Simulation summary

When Mo at the Ir Σ3 (112)[1-10] symmetric tilt GB (fcc) (solute concentration at the boundary of 1 atom/0.72 nm²) is calculated with DFT-r2SCAN (remark: only its sign was checked against measurements), the Rice-Wang strengthening energy per solute atom (positive = strengthening, negative = embrittling), solute in its most stable site on either fracture surface is -0.26 eV and the segregation-induced change in ideal work of fracture per unit area, solute at its most stable site on either fracture surface is -0.06 J/m². When Sb at a Σ = 11 (332)[1-10] symmetric tilt GB in body-centred cubic Mo (solute concentration at the boundary of 1 atom/0.93 nm²) is calculated with RPBE (remark: only its sign in r2SCAN was checked against measurements), the Rice-Wang strengthening energy per solute atom (positive = strengthening, negative = embrittling), solute in its most stable site on either fracture surface is -2.37 eV. We ran DFT-PBEsol on N at the Σ17 (530)[001] symmetric tilt boundary in bcc W (solute concentration at the boundary of 1 atom/0.88 nm²) (remark: only its sign in r2SCAN was checked against measurements) and found that its Rice-Wang strengthening energy per solute atom (positive = strengthening, negative = embrittling), solute in its most stable site on either fracture surface is -1.15 eV. We ran r2SCAN+rVV10 on W at the Cu(111)/bilayer graphene coincidence interface (one solute atom per 0.66 nm², matched at 12:13 surface cells, rotated by 16.1°, graphene strained by -1.5% and -1.5%) (remark: the same calculation in r2SCAN missed its lab check; an idealized interface, with no sites tried inside the graphene) and found that its segregation-induced change in the ideal work of separation per solute atom left on the graphene side (Rice-Wang, negative = embrittling) is 5.60 eV and its change in the work of separation per unit area with the solute on the graphene fracture surface is 1.36 J/m². When interstitial F at the Σ5 (310)[001] symmetric tilt grain boundary in L12 Al$_{3}$Sc (solute concentration at the boundary of 1 atom/1.06 nm²) is calculated with RPBE (remark: not checked against measurements; on the faces it's nearly two separate defects), the Rice-Wang strengthening energy per solute atom (positive = strengthening, negative = embrittling), solute in its most stable site on either fracture surface is -1.95 eV. When Ga at the coincidence interface of Mo(110) with Ti-terminated TiN(111) (one solute atom per 0.98 nm², matched at 14:13 surface cells, rotated by 0.8°, TiN strained by 0.2% and -2.7%) is calculated with RPBE (remark: the same calculation in r2SCAN missed its lab check; an idealized interface, with no sites tried inside the TiN), the Rice-Wang strengthening energy per solute atom (positive = strengthening, negative = embrittling), solute remaining on the Mo surface is -0.81 eV. When tungsten at the Σ17 (410)[001] symmetric tilt boundary in face-centered cubic copper (solute concentration at the boundary of 1 atom/0.79 nm²) is calculated with RPBE (remark: only its sign in r2SCAN was checked against measurements), the Rice-Wang strengthening energy per solute atom (positive = strengthening, negative = embrittling), solute in its most stable site on either fracture surface is 0.02 eV. When Ta-for-Si substitution at the Si-terminated CoSi$_{2}$(111)/N-terminated TaN(0001) (WC-type) CSL interface (area per solute 0.86 nm², supercell with 7:12 surface cells, rotation angle 10.9°, in-plane strains in TaN of -2.2% and -2.2%) is calculated with RPBE (remark: the same calculation in r2SCAN missed its lab check; an idealized interface, with no sites tried inside the TaN; a lower structure may exist; the clean interface may be only metastable; the conductor would break within itself first; the fracture surfaces are metastable), the Rice-Wang change in work of separation per solute atom, solute on the CoSi$_{2}$ fracture surface (negative if embrittling) is 1.20 eV. We ran DFT-PBEsol on interstitial O at the coincidence interface of C54 TiSi2(001) with bcc Ta(110) (interface of 6:15 surface cells with one solute atom in each 1.18 nm², lattices rotated 10.7° relative to each other, Ta strain components 1.6% and 0.2%, shortest cell edge a and longest c) (remark: the same calculation in r2SCAN missed its lab check; an idealized interface, with no sites tried inside the Ta; the conductor would break within itself first) and found that its Rice-Wang change in work of separation per solute atom, solute on the TiSi$_{2}$ fracture surface (negative if embrittling) is -0.45 eV. We ran RPBE+D4 on P at the coincidence interface of Ir(111) with two sheets of graphene (one solute atom per 0.83 nm², matched at 13:16 surface cells, rotated by 13.9°, graphene strained by -0.5% and -0.5%) (remark: the same calculation in r2SCAN missed its lab check; an idealized interface, with no sites tried inside the graphene; its dispersion energy is unsure; its electronic state is unsure) and found that its segregation-induced change in the ideal work of separation per solute atom left on the graphene side (Rice-Wang, negative = embrittling) is 4.80 eV. We ran DFT-PBEsol on the In atom at the [1-100]-axis symmetric tilt grain boundary on the (11-21) plane of hcp Ru (solute concentration at the boundary of 1 atom/0.84 nm²) (remark: only its sign in r2SCAN was checked against measurements) and found that its Rice-Wang strengthening energy per solute atom (positive = strengthening, negative = embrittling), solute in its most stable site on either fracture surface is -2.58 eV. We ran r2SCAN+rVV10 on O at the Mo(110)/bilayer graphene coincidence interface (one solute atom per 1.12 nm², matched at 16:22 surface cells, rotated by 6.2°, graphene strained by -0.1% and -2.6%) (remark: the same calculation in r2SCAN missed its lab check; an idealized interface, with no sites tried inside the graphene) and found that its segregation-induced change in the ideal work of separation per solute atom left on the graphene side (Rice-Wang, negative = embrittling) is 4.24 eV and its change in the work of separation per unit area with the solute on the graphene fracture surface is 0.61 J/m². We ran RPBE on Sn substituting for Rh at the Σ5 (310)[001] symmetric tilt grain boundary in RhAl with the CsCl structure (solute concentration at the boundary of 1 atom/0.84 nm²) (remark: not checked against measurements) and found that its Rice-Wang strengthening energy per solute atom (positive = strengthening, negative = embrittling), solute in its most stable site on either fracture surface is -2.60 eV. We ran RPBE on an N interstitial at the metastable configuration of the coincidence-lattice interface between Al-terminated θ-CuAl$_{2}$(001) and Ta-terminated WC-type TaN(0001) (area per solute 1.08 nm², supercell with 3:15 surface cells, rotation angle 15°, in-plane strains in TaN of 0.1% and -3.7%) (remark: the same calculation in r2SCAN missed its lab check; an idealized interface, with no sites tried inside the TaN; the clean interface may be only metastable; it's nearly two separate defects in one place; may depend strongly on the coverage; the conductor would break within itself first; the fracture surfaces are metastable) and found that its Rice-Wang change in work of separation per solute atom, solute on the CuAl$_{2}$ fracture surface (negative if embrittling) is 0.46 eV. We ran DFT-r2SCAN on interfacial F at coincident Cu(111)/Ti(0001) (1 solute per 0.66 nm², 4:3 surface unit cell match, twist angle 30°, Ti strain -0.6% and -0.6%) (remark: this method missed its lab check; an idealized interface, with no sites tried inside the Ti; the conductor would break within itself first) and found that its Rice-Wang strengthening energy per solute atom (positive = strengthening, negative = embrittling), solute remaining on the Ti surface is -2.52 eV and its change in work of separation per unit area (solute on the Ti fracture surface) is -0.61 J/m². When Si at the coincidence interface of Mo(110) with N-terminated WC-type TaN(0001) (one solute atom per 1.05 nm², matched at 15:14 surface cells, rotated by 0.4°, TaN strained by 1.4% and -0.7%) is calculated with RPBE (remark: the same calculation in r2SCAN missed its lab check; an idealized interface, with no sites tried inside the TaN; the fracture surfaces are metastable), the Rice-Wang change in work of separation per solute atom, solute on the TaN fracture surface (negative if embrittling) is -0.70 eV. When Zr at the Σ7 (321)[-111] symmetric tilt grain boundary in fcc Rh (one solute atom per 0.81 nm²) is calculated with DFT-PBEsol (remark: only its sign in r2SCAN was checked against measurements), the Rice-Wang strengthening energy per solute atom (positive = strengthening, negative = embrittling), solute in its most stable site on either fracture surface is -0.22 eV. When Zn segregant at the N-terminated Rh(111)/WC-type TaN(0001) coincidence interface (area per solute 1.00 nm², supercell with 16:13 surface cells, rotation angle 13.9°, in-plane strains in TaN of 1.5% and 1.5%) is calculated with RPBE (remark: the same calculation in r2SCAN missed its lab check; an idealized interface, with no sites tried inside the TaN; the fracture surfaces are metastable), the Rice-Wang strengthening energy per solute atom (positive = strengthening, negative = embrittling), solute remaining on the Rh surface is -0.12 eV. We ran DFT-PBEsol on Ge substitution for Al at the (101)[010] symmetric tilt GB in CuAl$_{2}$ (θ phase) (solute concentration at the boundary of 1 atom/0.92 nm²) (remark: not checked against measurements; a lower structure of the clean boundary exists) and found that its Rice-Wang strengthening energy per solute atom (positive = strengthening, negative = embrittling), solute in its most stable site on either fracture surface is -0.44 eV. When Ti on Cu sites at the coincidence-matched interface of TiN(001) with Al-terminated θ-CuAl$_{2}$(001) (area per solute 0.72 nm², supercell with 1:4 surface cells, rotation angle 0°, in-plane strains in TiN of 0.3% and 0.3%) is calculated with DFT-PBEsol (remark: the same calculation in r2SCAN missed its lab check; an idealized interface, with no sites tried inside the TiN; may depend strongly on the coverage), the Rice-Wang change in work of separation per solute atom, solute on the TiN fracture surface (negative if embrittling) is 2.82 eV. We ran DFT-PBEsol on Cu_Al at the RuAl(110)/α-quartz SiO$_{2}$(0001) coincidence interface with O-terminated SiO$_{2}$ (area per solute 1.26 nm², supercell with 10:6 surface cells, rotation angle 0°, in-plane strains in SiO$_{2}$ of 1.1% and -1%) (remark: the same calculation in r2SCAN missed its lab check; an idealized interface, with no sites tried inside the SiO2; the partner has distorted; the interface was relaxed in a higher electronic state; the conductor would break within itself first; the fracture surfaces are metastable; the bare oxygen-rich face may have a lower form) and found that its Rice-Wang change in work of separation per solute atom, solute on the RuAl fracture surface (negative if embrittling) is -0.65 eV. When Mg-for-Si substitution at the (011) twin interface in MnP-type NiSi (solute concentration at the boundary of 1 atom/0.66 nm²) is calculated with DFT-PBEsol (remark: not checked against measurements), the Rice-Wang strengthening energy per solute atom (positive = strengthening, negative = embrittling), solute in its most stable site on either fracture surface is -0.99 eV. When Cu-site Mg at the Al-terminated θ-CuAl$_{2}$(001)–BLG coincidence interface (one solute atom per 1.08 nm², matched at 3:20 surface cells, rotated by 15°, graphene strained by 3.5% and -0.4%) is calculated with rev-vdW-DF2 (remark: the same calculation in r2SCAN missed its lab check; an idealized interface, with no sites tried inside the graphene; a lower, rearranged form isn't counted; may depend strongly on the coverage; a lower, rearranged form on a fracture surface isn't counted), the segregation-induced change in the ideal work of separation per solute atom left on the graphene side (Rice-Wang, negative = embrittling) is 1.16 eV. We ran DFT-r2SCAN on Mn on the Si sublattice at the coincidence-site interface of B20 CoSi(001) and O-terminated α-quartz SiO$_{2}$(0001) (area per solute 1.54 nm², supercell with 8:7 surface cells, rotation angle 0°, in-plane strains in SiO$_{2}$ of 2.9% and 1.8%) (remark: this method missed its lab check; an idealized interface, with no sites tried inside the SiO2; the partner has distorted; r2SCAN probably overstates its magnetism; the host has moments that may be an artifact; the interface was relaxed in a higher electronic state; the fracture surfaces are metastable; the conductor would break within itself first; the bare oxygen-rich face may have a lower form) and found that its Rice-Wang change in work of separation per solute atom, solute on the CoSi fracture surface (negative if embrittling) is 0.41 eV and its ΔW$_{sep}$/A, solute on the CoSi fracture surface is 0.04 J/m². When the B interstitial at the coincidence-lattice interface between Al$_{3}$Sc(111) and N-terminated TiN(111) (area per solute 0.87 nm², supercell with 1:4 surface cells, rotation angle 0°, in-plane strains in TiN of -3.4% and -3.4%) is calculated with DFT-PBEsol (remark: the same calculation in r2SCAN missed its lab check; an idealized interface, with no sites tried inside the TiN; the conductor would break within itself first), the Rice-Wang change in work of separation per solute atom, solute on the Al$_{3}$Sc fracture surface (negative if embrittling) is -0.78 eV.